First-principles data

r²SCAN run on vacant O site near the boundary between non-crystalline SiO2 and non-crystalline InGaZnO4, mixed Ga/In coordination (1 Ga, 2 In), 4.2 Å inside a-InGaZnO4 from interface 1 (remark: one site in one model; one charge is only metastable; the glass itself may hold the carrier; a nearby site is lower; a lower state of another sort isn't counted; not converged with the cell's size; a lower structure may be missing; the same calculation in HSE06 missed its lab check) finished: Et − Ev (+2/0), a-InGaZnO4 = 1.65 eV